Calculated properties

When the P_Si-H_i complex in quartz (SiO2) (P3_221, #154) (μ_tot(q = 0) = 0 μB, μ_tot(q = -1) = 1 μB) is calculated with DFT (r2SCAN) (remark: one charge is never the lowest (negative U); one vibration describes it poorly; such values missed their lab check), the Huang–Rhys factor in charge state 0, starting from the geometry of charge state -1 is 81, the effective vibrational energy ħΩ of the charge 0 state along the 0/-1 configuration coordinate is 25 meV, the effective vibrational energy ħΩ of the charge -1 state along the 0/-1 configuration coordinate is 35 meV and the photoluminescence linewidth at 0 K for recombination of a valence-band hole with the defect in charge state -1 is 0.66 eV.